Ga$_3$Al$_2$As$_5$ [#12]; r2SCAN meta-GGA; formation enthalpy: -0.1 eV/atom
Ga$_6$N$_5$P [#146]; DFT (PBEsol); median energy of optical transitions: 6.150 eV
Pb$_3$Ga$_3$Ge$_2$SbO$_{14}$ [#150]; DFT (PBEsol); calculated maximum gap around the Fermi energy: 2.607 eV; calculated E$_{LUMO}$ − E$_{HOMO}$: 2.607 eV
WMoS$_3$Se, 2D sheet; DFT (PBEsol) (remark: doubtful); electron affinity: 4.2 eV
C2HO2 [P21/m], N substituting for O (site 4 of 4), 1 in 16; mTASK; total spin moment m$_s$ of the cell: 0.998 μ_B; maximum atom-resolved spin moment: 0.349 μ_B
MoAl$_5$ [#167]; DFT (PBEsol); electronic density of states near the Fermi level (within about 0.4 eV): 0.258 states/eV per atom
Ag3AlGa2S6 [P31m]; HSE06 hybrid DFT; Debye characteristic temperature from elastic data: 291.0 K
K$_2$CuP [#63], V$_{\mathrm{K}}^{0}$, 32-atom cell, chemical potentials of the pure elements; r2SCAN+D3(BJ); defect formation enthalpy ΔH$_f$: 1.4 eV
Nb$_2$Te [#129], 2D sheet, 1L; r2SCAN+D3(BJ)-ATM; cleavage energy: 0.5 J m-2
Cs$_2$Li$_2$HfSe$_4$ [#21], Rb$_{\mathrm{Cs}}$, site fraction 1/8; r2SCAN+D3(BJ) (remark: doubtful: it includes the strain energy of another functional's geometry); substitution energy: 0.2 eV
Ba$_3$AlN$_3$ [#176], V$_{\mathrm{Al}}^{0}$, supercell of 42 atoms; MS0; total spin moment m$_s$ of the cell: 3.002 μ_B; maximum atom-resolved spin moment: 0.545 μ_B
MgY$_2$Al [#123], Ga$_{\mathrm{Al}}$, site fraction 1/8; r2SCAN meta-GGA; substitution energy: -0.3 eV
La$_2$Si$_2$O$_7$(110) [#12], thickness t = 5.7 Å; r2SCAN meta-GGA; ionisation energy: 5.5 eV
ZrTaIr6 [P4/mmm], neutral Zr-on-Ir antisite (site 1 of 2), 32-atom cell, from the pure elements; DFT (PBEsol); defect formation enthalpy ΔH$_f$: 1.1 eV
NbW$_2$SnS$_8$ [#156], V$_{\mathrm{S}}^{0}$ (site 1 of 8), 36-atom cell, chemical potentials of the pure elements; r2SCAN+rVV10; defect formation enthalpy ΔH$_f$: 4.1 eV
K$_2$N$_2$Cl, film with its surfaces parallel to the (010) planes, ca. 8 Å thick, in the ordered crystal's own setting; DFT (PBEsol); electron work function: 1.7 eV
HfSnS$_2$Se$_2$ [#10]; vdW-DF-C09; electronic density of states near the Fermi level (within about 0.4 eV): 0.244 states/eV per atom
CrIr$_3$ [#194], V$_{\mathrm{Ir}}^{0}$, supercell of 24 atoms; r2SCAN meta-GGA; average outward displacement of the defect's nearest neighbors: -0.024 Å; maximum change in position of a host atom: 0.037 Å
In$_2$Ga$_4$As$_5$Sb [#6], Ga$_{\mathrm{As}}^{0}$ (site 3 of 5), 48-atom cell, chemical potentials of the pure elements; PET-OMAD-S (machine-learned potential); defect formation enthalpy ΔH$_f$: 1.5 eV
LiLuS$_2$ [#141]; MACE-MPA-0 (machine-learned potential); modulus of rigidity (Hill average): 38.41 GPa; E$_{Hill}$: 93.47 GPa; C$_{11}$: 152.6 GPa; C$_{12}$: 27.42 GPa; C$_{13}$: 23.31 GPa; C$_{33}$: 72.51 GPa
VRh$_7$ [#225], Va$_{\mathrm{Rh}}^{0}$ (next to 10 Rh and 2 V), 32-atom simulation cell, Rh-rich chemical potentials; HSE06 hybrid DFT (remark: doubtful: it includes the strain energy of another functional's geometry); defect formation enthalpy ΔH$_f$: 2.4 eV
Ti2Pt2S3Se5 [Pm]; DFT-LDA; electronic density of states near the Fermi level (within about 0.4 eV): 0.281 states/eV per atom
Au3In5Sn [Imm2]; vdW-DF3-opt1; calculated energy band gap: 0.0 eV
Ta$_4$W$_2$Mo$_3$(10-10) [#164], thickness t = 3.9 Å; DFT (PBEsol); electron work function: 4.3 eV
HgIn2PbCl4 [C2/m]; HSE06 hybrid DFT; calculated energy band gap: 1.5 eV
V$_3$W$_6$Cr$_2$(110) [#12], thickness t = 8.5 Å; r2SCAN+rVV10; electron work function: 4.7 eV
CaMgZn$_2$Al$_2$ [#164], Hg$_{\mathrm{Zn}}$, site fraction 1/12; mBEEF; electronic density of states near the Fermi level (within about 0.4 eV): 0.364 states/eV per atom
Fe$_6$Pt$_2$PdNi [#99], Ga$_{\mathrm{Pt}}$ (site 2 of 2), doped with 25% gallium; v2-sregTM; electronic density of states near the Fermi level (within about 0.4 eV): 0.793 states/eV per atom; DOS spin polarization near E$_F$: -55.26 %; total spin moment m$_s$ of the cell: 36.43 μ_B; maximum atom-resolved spin moment: 2.917 μ_B
BaAu$_2$AgGa(100) [#119], thickness t = 6.7 Å; HSE06 hybrid DFT; electronic density of states near the Fermi level (within about 0.2 eV): 0.314 states/eV per atom
V$_2$MoCr [#123]; DFT (PBEsol); electronic density of states near the Fermi level (within about 0.4 eV): 0.878 states/eV per atom
V3CrSe8 [R-3m], sheet, 1 layer; PET-OMat-S (machine-learned potential) (remark: doubtful: it includes the strain energy of another functional's geometry); formation enthalpy: -0.6 eV/atom
La$_5$SnGe$_2$ [#69], V$_{\mathrm{La}}^{0}$ (14-fold site), supercell of 32 atoms; HSEsol; electronic density of states near the Fermi level (within about 0.4 eV): 0.796 states/eV per atom